Computed values

Ba$_{2}$O$_{6}$PbSn (No. 225) / DFT-PBEsol (remark: doubtful: the cell and its end members may not have kept one structure) / BaSnO$_{3}$–BaPbO$_{3}$ mixing energy (Pm-3m endmembers as reference): 2.911 meV/atom